Computed values

Compound	Symmetry	Method	Remark	Result
HfTi2O6	P321	HSE06	-	calculated bandgap 4.5 eV
LuCuZn2O4	P-3m1	r2SCAN	-	shear modulus 42 GPa; modulus of elasticity in tension 115 GPa
Ba20OTe19(0 0 1) slab	P-1	the study of adsorption in HSE06 (starting from r2SCAN+rVV10's structures)	at this coverage	DFT-HSE06 adsorption energy of atomic hydrogen 0.04 eV
CaBiO2Cl	P2_1/m	r2SCAN+rVV10	-	formation energy from the elements -2.3 eV/atom
WRu2Os	Cmcm	r2SCAN	-	calculated density 16.87 g/cm3; energy relative to competing phases 0 meV atom⁻¹; cohesive energy (E_coh) 7.22 eV/atom; total density of states (TDOS) at EF 0.91 per eV per atom
NaMgGeSe3	C2/m	the study of doping limits (r2SCAN+rVV10, against HSE06's band edges)	-	p-type Fermi level limit above Ev 1.12 eV; depth of the n-type pinning level below the bottom of the conduction band 1.30 eV; doping limit (lesser of n-type and p-type) 1.12 eV
Mg4ZrN4	P-1	HSE06	-	Nv*K* for holes (HSE06) 2.0; HSE06 hole effective mass along the lightest direction 1.62 m0; largest eigenvalue of the HSE06 hole effective mass tensor 6.25 m0; minimum same-k energy spacing between the topmost valence band and the next near the valence band maximum in HSE06 0.15 eV; assured hole Fermi surface complexity factor (HSE06) 2.0; assured DOS mass md* for holes from HSE06 3.59 m0
Ti7SnO16	P2_1/m	r2SCAN	-	calculated density 4.19 g/cm3; energy relative to competing phases 21 meV atom⁻¹; cohesive energy (E_coh) 6.52 eV/atom
NdNiBN	P4/nmm	r2SCAN+rVV10	-	shear modulus 93 GPa; modulus of elasticity in tension 238 GPa
Ta3VP4(1 0 3) slab	Pmm2	r2SCAN	-	E_surf 2.4 J m-2
Ba3Ru4Sn13	Pm-3n	r2SCAN	-	formation energy from the elements -0.3 eV/atom
Ba2ZrNbO6	R-3m	DD-r2SCANH with spin-orbit coupling	-	offset of the lowest direct gap above the band gap computed with DD-r²SCANH 0.32 eV
BiCdSbO6(0001) slab	P312	r2SCAN	-	E_surf 0.6 J m-2
Ta7Ni18Pd3	P2_1/m	r2SCAN	-	formation energy from the elements -0.3 eV/atom
PrRuGe	P4/nmm	r2SCAN	-	calculated density 8.07 g/cm3; energy relative to competing phases -30 meV atom⁻¹; total density of states (TDOS) at EF 0.74 per eV per atom
Y5W4Mo2O26	P1	r2SCAN+U	-	mean atomic volume 15 Å³ per atom